Simulation summary

| Compound | Space group | Case | Theory | Remark | Result |
|---|---|---|---|---|---|
| palladium silicide (Pd2Si) | P-62m | Si–vacancy pair on the Pd sublattice | DFT-r2SCAN | not checked against measurements; its lowest form is 2 × Pd vacancy plus Si interstitial; a lower path may exist; may depend on the cell's size; the crystal distorts easily, so it may depend on the cell | migration volume along c 0.9 Å3; magnitude of the imaginary frequency at the saddle point along c 1.9 THz |
| Ru2Si | Pnma | Si interstitial | DFT-r2SCAN | not checked against measurements; a lower path may exist | migration volume along c 0.7 Å3; Vineyard prefactor of the jump rate, c-axis hop 8.4 THz; magnitude of the imaginary frequency at the saddle point along c 1.4 THz |
| ruthenium aluminide (RuAl) | Pm-3m | Al–vacancy pair on the Ru sublattice | DFT-r2SCAN | not checked against measurements; uses lower magnetic states in which it wasn't relaxed | migration volume 3.1 Å3; effective attempt frequency ν* from the Vineyard formula 2.4 THz; magnitude of the unstable-mode frequency at the saddle point 3.3 THz |
| dinickel silicide (Ni2Si) | Pnma | Ni–vacancy pair on the Si sublattice | DFT-r2SCAN | not checked against measurements; uses lower magnetic states in which it wasn't relaxed | migration volume ΔVm along [010] 1.0 Å3; Vineyard attempt frequency along b 11 THz; absolute value of the imaginary vibrational frequency of the transition state for the hop along b 2.4 THz |